First-principles data

Calculations on a (10-10)-oriented Cs₂LaAgI₆ surface in P-3m1 (14.5 Å thick film) with PBEsol yield an ionization energy of 5.10 eV. Calculations on the (11-20) surface of IrF3 in R-3c (12.4 Å film) with r²SCAN yield an ionization energy of 7.15 eV.